First-principles data

Within DFT-r2SCAN, Ba3Ga4Si2 (C2/m) is found to have a maximum phonon energy of 40 meV. Within r²SCAN+U, distorted infinite-layer CaFeO2 is found to have an orientation-averaged linear CTE (1000 K) of 10.3 ×10⁻⁶ K⁻¹ and an orientation-averaged linear CTE (1300 K) of 10.4 ×10⁻⁶ K⁻¹. Holes in Mg3Se2S (Immm, No. 71) was studied in r²SCAN+SOC, where its (S²σ/τ)_max at T = 300 K equals 12 ×10¹⁰ W/(m K² s), its (S²σ/τ)_max at T = 600 K equals 33 ×10¹⁰ W/(m K² s) and its (S²σ/τ)_max at T = 900 K equals 59 ×10¹⁰ W/(m K² s). Within HSE06+SOC, holes in Ca4SnS5 (I4, No. 79) is found to have a Seebeck coefficient S at T = 600 K and doping concentration 1e+18 cm⁻³ of 651 μV K⁻¹, a Seebeck coefficient S at T = 600 K and doping concentration 1e+19 cm⁻³ of 452 μV K⁻¹, a Seebeck coefficient S at T = 600 K and doping concentration 1e+20 cm⁻³ of 253 μV K⁻¹ and a Seebeck coefficient S at T = 600 K and doping concentration 1e+21 cm⁻³ of 44 μV K⁻¹. YInBr6 (C2) was studied in r²SCAN+rVV10, where its maximum phonon frequency equals 237 cm^-1, its highest zone-centre LO frequency equals 237 cm^-1, its phonon band center equals 112 cm^-1, its Debye temperature θ_D from the average phonon frequency equals 215 K, its width of the widest forbidden frequency range between phonon bands equals 14 cm^-1 and its zero-point vibrational energy (ZPVE) equals 20.9 meV/atom. Within r²SCAN and HSE06, Gd2Ti2O7 (Cmc21) is found to have an elastic stiffness constant C44 of 35.5 GPa, an elastic stiffness constant C55 of 108 GPa and an elastic stiffness constant C66 of 67.8 GPa. CaCuGeO4·H2O (P21/c, No. 14) (300 K) was studied in DFT-r2SCAN, where its κ_L along a equals 5.1 W/mK, its lattice thermal conductivity along [010] equals 5.1 W/mK and its phonon thermal conductivity parallel to c equals 4.9 W/mK. Ba3MgRu2O9 (P63/mmc, No. 194) (300 K) was studied in DFT-r2SCAN, where its κ_L along a equals 4.1 W/mK, its lattice thermal conductivity along [010] equals 4.1 W/mK and its phonon thermal conductivity parallel to c equals 4.2 W/mK.